Compound & Space group & Case & Functional & Remark & Result \\
\hline
NiZrGe$_{2}$ & P4/nmm & Hf$_\text{Zr}$ center, site fraction 1/8 & hybrid DFT (HSE06) & - & density of states within about 0.4 eV of the Fermi level 0.450 states/eV per atom \\
AlGa$_{8}$Ni$_{6}$ & R$\bar{3}$ & Ge$_\text{Ga}$ center (6-fold site), site fraction 1/16 & hybrid DFT (HSE06) & - & density of states within about 0.4 eV of the Fermi level 0.216 states/eV per atom \\
CoCuLuAs$_{2}$ & F222 & - & DFT-PBEsol & - & density of states within about 0.4 eV of the Fermi level 0.494 states/eV per atom \\
ScY$_{2}$Mg & P4mm & Mg$_\text{i}^{0}$ center, supercell of 32 atoms & DFT-PBEsol & - & density of states within about 0.4 eV of the Fermi level 1.270 states/eV per atom \\
La2YSn & P4/mmm & - & optB88-vdW & - & density of states within about 0.4 eV of the Fermi level 1.177 states/eV per atom \\
TiW$_{2}$SiC$_{4}$ & P3m1 & Ge$_\text{C}$ center (next to 4 W), site fraction 1/16 & hybrid DFT (HSE06) & doubtful: the average over energy may be far from the value at the Fermi level itself, and can even change the other way & density of states within about 0.4 eV of the Fermi level 0.348 states/eV per atom \\
InNi$_{3}$Mg$_{2}$ & P6$_{3}$/mmc & Mg$_\text{In}^{0}$ center, supercell of 36 atoms & hybrid DFT (HSE06) & - & density of states within about 0.4 eV of the Fermi level 0.416 states/eV per atom \\
Bi$_{2}$In$_{3}$AgAu$_{4}$ & P3m1 & Sn$_\text{Bi}$ center (11-fold site), site fraction 1/6 & DFT (r2SCAN) & - & density of states within about 0.4 eV of the Fermi level 0.372 states/eV per atom \\
AuY$_{5}$Se$_{4}$ & I4/m & La$_\text{Y}$ center (next to 2 Au and 4 Se), site fraction 1/20 & r²SCAN+SOC & - & density of states within about 0.4 eV of the Fermi level 0.442 states/eV per atom \\
Nb$_{3}$Ti$_{5}$N$_{8}$ & P$\bar{1}$ & - & DFT-PBEsol & - & density of states within about 0.4 eV of the Fermi level 0.441 states/eV per atom \\
GaIr$_{3}$Y$_{2}$ & R$\bar{3}$m & - & DFT-PBEsol & - & density of states within about 0.4 eV of the Fermi level 0.649 states/eV per atom \\
GaCo$_{3}$Mg$_{2}$ & R$\bar{3}$m & - & HISS & - & density of states within about 0.4 eV of the Fermi level 0.214 states/eV per atom; spin polarisation near the Fermi level 21.84 %; largest spin moment on one atom 1.982 μB \\
NiFe$_{5}$Hf$_{6}$ & C2/m & - & DFT (r2SCAN) & - & density of states within about 0.4 eV of the Fermi level 0.576 states/eV per atom \\
Y4Ni2SnGe4 & P-1 & As substituting for Ge (8-fold site), 1 in 12 & HISS & - & density of states within about 0.4 eV of the Fermi level 0.289 states/eV per atom \\
Ga$_{2}$In$_{3}$Mg$_{4}$ & C2/m & V$_\text{In}^{0}$ center (next to 3 Ga, 2 In and 7 Mg), supercell of 36 atoms & hybrid DFT (HSE06) & - & density of states within about 0.4 eV of the Fermi level 0.343 states/eV per atom \\
Ga7AlN5As3 & Cm & neutral Ga-on-As antisite (site 1 of 3), 32-atom cell & DFT-PBEsol & doubtful: it relaxed to a cell whose proportions differ from the given one's by over 8% & density of states within about 0.4 eV of the Fermi level 0.108 states/eV per atom \\
Fe$_{2}$Mg & Fd$\bar{3}$m & Pb$_\text{Mg}$ center, site fraction 1/8 & DFT-PBEsol & - & density of states within about 0.4 eV of the Fermi level 0.988 states/eV per atom; spin polarisation near the Fermi level -15.58 %; net spin moment of the cell 26.82 μB; largest spin moment on one atom 1.806 μB \\
SrLaIr4Ge4 & P4/mmm & As substituting for Ge (site 1 of 2), 1 in 16 & SG4 & - & density of states within about 0.4 eV of the Fermi level 0.391 states/eV per atom \\
Ti2CSi & P63/mmc & neutral C-on-Si antisite, 32-atom cell & hybrid DFT (HSE06) & - & density of states within about 0.4 eV of the Fermi level 0.312 states/eV per atom \\
Ru5Rh2Al7 & P2/m & Si substituting for Al (site 3 of 4), 1 in 14 & DFT-PBEsol & - & density of states within about 0.4 eV of the Fermi level 0.559 states/eV per atom \\
SnFeMn$_{2}$ & F$\bar{4}$3m & - & GAM & - & density of states within about 0.4 eV of the Fermi level 0.923 states/eV per atom; spin polarisation near the Fermi level -41.08 %; largest spin moment on one atom 3.235 μB \\
TiNi & P4/nmm & - & DFT (r2SCAN) & - & density of states within about 0.4 eV of the Fermi level 1.123 states/eV per atom \\
Pt$_{5}$Mg$_{2}$Sb & Pbam & As$_\text{Sb}$ center, site fraction 1/4 & r²SCAN+rVV10+SOC & - & density of states within about 0.4 eV of the Fermi level 0.350 states/eV per atom \\
Zn$_{3}$Pt$_{2}$Sr & P6/mmm & - & DFT (r2SCAN) & - & density of states within about 0.4 eV of the Fermi level 0.357 states/eV per atom \\
PdPtNi3GeSi3 & Pm & - & DFT (LDA) & - & density of states within about 0.4 eV of the Fermi level 0.362 states/eV per atom \\
V3Al & Pm-3n & Be substituting for Al, 1 in 8 & hybrid DFT (HSE06) & - & density of states within about 0.4 eV of the Fermi level 1.044 states/eV per atom \\
Pd4AuIn3 & P4/mmm & neutral Au-on-In antisite (site 2 of 3), 32-atom cell & rMS-RPBEl & - & density of states within about 0.4 eV of the Fermi level 0.364 states/eV per atom \\
Ti$_{2}$Te & I4/mmm & - & r²SCAN+SOC & - & density of states within about 0.4 eV of the Fermi level 0.807 states/eV per atom \\
TiNbGaC & P63mc & - & DFT-PBEsol & - & density of states within about 0.4 eV of the Fermi level 0.332 states/eV per atom; shear modulus (Hill average) 114.6 GPa; Young's modulus (Hill average) 282.1 GPa; elastic constant C11 325.7 GPa; elastic constant C12 105.3 GPa; elastic constant C13 107.1 GPa \\
ScY$_{5}$AsS$_{5}$ & P1 & - & HISS & - & density of states within about 0.4 eV of the Fermi level 0.351 states/eV per atom; energy of mixing from Sc6AsS5 and Y6AsS5 in the C2/m structure 12.83 meV/atom \\
Ba7SrIr2S12 & R32 & - & DFT (r2SCAN) & doubtful: the average over energy may be far from the value at the Fermi level itself, and can even change the other way & density of states within about 0.4 eV of the Fermi level 0.595 states/eV per atom \\
ZrTiV4N2 & Imma & - & SG4 & - & density of states within about 0.4 eV of the Fermi level 0.824 states/eV per atom; energy of mixing from TiV2N and ZrV2N in the P4/nmm structure 29.87 meV/atom \\